r²SCAN predicts that Lu3Ni25 [P3m1] has a magnetic moment of 0.47 μB/atom.
r²SCAN predicts that trigonal ScGe4Te2 [P-3m1, No. 164] has a magnetic moment of 0.00 μB/atom.